First-principles data

## Sr2GeSi2O8 (space group P4bm, #100)
GGA-PBE results
remark: doubtful
hole mass (harmonic mean over directions): 6.687 m_e

## SnSrTi2O6 (space group P4mm)
PBE+U results
hole mass (harmonic mean over directions): 0.683 m_e

## tungsten oxide WO3 (space group Pm-3m, #221), -3% uniaxial strain along [110], other dimensions held
GGA-PBE results
remark: doubtful
hole mass (harmonic mean over directions): 1.713 m_e
energy relative to the unstrained cell: 16.66 meV/atom

## indium bismuth chromium oxide InBiCr2O6 (space group R3, #146)
rVV10+U results
hole mass (harmonic mean over directions): 1.254 m_e
largest spin moment on one atom: 2.990 μB

## BaCaMg4P4 (space group P2/m)
GGA-PBE results
hole mass (harmonic mean over directions): 0.358 m_e

## Zn8Se7Te (space group R3m, #160), -0.75% uniaxial strain along [0001]
GGA-PBEsol results
hole mass (harmonic mean over directions): 0.277 m_e
energy relative to the unstrained cell: 0.431 meV/atom
uniaxial stress, positive in tension: -0.723 GPa

## scandium indium aluminum nitride Sc2In3AlN6 (space group Fmmm, #69), +2.25% shear strain between [010] and [001]
GGA-PBE results
remark: doubtful: the k-points may have missed a band edge, or a crossing of bands
hole mass (harmonic mean over directions): 0.604 m_e

## GeSi3O8 (space group C2, #5)
r2SCAN+rVV10 results
hole mass (harmonic mean over directions): 2.422 m_e